DFT results

According to HISS, the (001) facet of ZrSnO4 (zirconium tin oxide) in C2/c (3.8-Å-thick slab) has a calculated smallest direct gap of 5.104 eV.
At the r2SCAN+D3(BJ) level, ZrSn3S7Se in Pm shows an electron effective mass of 0.55 m_e.
At the DFT-r2SCAN level, the (010) facet of V2Se3 (vanadium selenide) in P-1 (13.2-Å-thick slab) (remark: not the ground state) shows a mean distance to the nearest neighbour of 2.464 Å, a distance between the film's outermost nuclei of 13.27 Å and a shortest distance between two atoms of 2.354 Å.
At the DFT-r2SCAN level, Si incorporated on the Ge sublattice (next to 4 Ge and 4 Zr) in ZrAuGe2 (zirconium gold germanide) in P4/nmm (1/16 substitution) shows a substitution energy of 0.09 eV.